{"formula": "tetragonal Ce1 Co1 Ge3", "sg": "I4mm, #107", "xc": "HSE06", "remark": "doubtful: the cells may be in different spin or electronic states, so their differences needn't come from the stated change", "electronic density of states near the Fermi level (within about 0.4 eV) [states/eV per atom]": 0.564}
{"formula": "YIn7", "sg": "Fm-3m", "case": "Cd substituting for In (next to 10 In and 2 Y), 1 in 28", "xc": "HSE12s", "electronic density of states near the Fermi level (within about 0.4 eV) [states/eV per atom]": 0.432}
{"formula": "hexagonal Ca1 La3 Te4", "sg": "P6₃/mmc, #194", "case": "Se-for-Te substitution (next to 3 Ca and 3 La), 3.12% Se doping", "xc": "SOGGA", "electronic density of states near the Fermi level (within about 0.4 eV) [states/eV per atom]": 0.604}
{"formula": "hexagonal Nb3 S4", "sg": "P6₃/m, #176", "case": "Zr-for-Nb substitution, 1 out of 12", "xc": "HISS", "electronic density of states near the Fermi level (within about 0.4 eV) [states/eV per atom]": 0.169}
{"formula": "tetragonal Mo1 Nb5", "sg": "P4/mmm, #123", "case": "Ti-for-Nb substitution (site 1 of 3), 1 out of 20", "xc": "HSE06", "electronic density of states near the Fermi level (within about 0.4 eV) [states/eV per atom]": 1.022}
{"formula": "Ti2AgAl3", "sg": "P3m1", "xc": "r2SCAN", "electronic density of states near the Fermi level (within about 0.4 eV) [states/eV per atom]": 0.635}
{"formula": "tetragonal Al3 Sc1 Zr12", "sg": "P4/mmm, #123", "case": "neutral Zr vacancy (site 4 of 5), 32-site supercell", "xc": "PBEsol", "electronic density of states near the Fermi level (within about 0.4 eV) [states/eV per atom]": 1.054}
{"formula": "cubic Cu3 Ir4 O12", "sg": "Im3̄, #204", "case": "Fe-for-Ir substitution, 1 out of 8", "xc": "HSE12s", "remark": "doubtful: the cell isn't fully relaxed", "electronic density of states near the Fermi level (within about 0.4 eV) [states/eV per atom]": 0.061, "spin polarisation near the Fermi level [%]": -80.75, "net spin magnetic moment per cell [Bohr magnetons]": 11, "highest spin magnetic moment among all atomic sites [Bohr magnetons]": 4.271}
{"formula": "Zr6C3O2", "sg": "C2/m", "xc": "LDA", "electronic density of states near the Fermi level (within about 0.4 eV) [states/eV per atom]": 0.306}
{"formula": "tetragonal Nb2 Ru1 Ta2", "sg": "I4/mmm, #139", "case": "Sc-for-Ta substitution, 1 out of 10", "xc": "r2SCAN+SOC", "electronic density of states near the Fermi level (within about 0.4 eV) [states/eV per atom]": 0.673}
{"formula": "Co3PdNi3", "sg": "I4mm", "case": "neutral Ni-on-Co antisite (site 1 of 3), 35-atom cell", "xc": "r2SCAN", "electronic density of states near the Fermi level (within about 0.4 eV) [states/eV per atom]": 0.971, "spin polarisation near the Fermi level [%]": -70.17, "net spin magnetic moment per cell [Bohr magnetons]": 39.98, "highest spin magnetic moment among all atomic sites [Bohr magnetons]": 2.072}
{"formula": "trigonal Co7 Ir1 Rh6", "sg": "P3m1, #156", "xc": "HSE06", "remark": "doubtful: the cell isn't fully relaxed", "electronic density of states near the Fermi level (within about 0.4 eV) [states/eV per atom]": 0.544, "spin polarisation near the Fermi level [%]": -22.33, "highest spin magnetic moment among all atomic sites [Bohr magnetons]": 2.392}
{"formula": "orthorhombic Ge1 Mn1 Ni1", "sg": "Pnma, #62", "xc": "PBEsol", "electronic density of states near the Fermi level (within about 0.4 eV) [states/eV per atom]": 0.520, "spin polarisation near the Fermi level [%]": -39.93, "highest spin magnetic moment among all atomic sites [Bohr magnetons]": 2.875}
{"formula": "NbRh2Cu", "sg": "P4/mmm", "case": "Ni substituting for Cu, 1 in 8", "xc": "r2SCAN", "electronic density of states near the Fermi level (within about 0.4 eV) [states/eV per atom]": 0.297}
{"formula": "CoCuSnBi", "sg": "P3m1", "case": "neutral Bi interstitial, 36-atom cell", "xc": "r2SCAN", "electronic density of states near the Fermi level (within about 0.4 eV) [states/eV per atom]": 0.557}
{"formula": "orthorhombic Ag2 Ga2 In1 Sn3", "sg": "C222, #21", "xc": "HSEsol", "remark": "doubtful: it relaxed to a cell whose proportions differ from the given one's by over 8%", "electronic density of states near the Fermi level (within about 0.4 eV) [states/eV per atom]": 0.342, "ΔE_mix vs. C222 Ag₂In₃Sn₃ and C222 Ag₂Ga₃Sn₃ [meV/atom]": -2.058}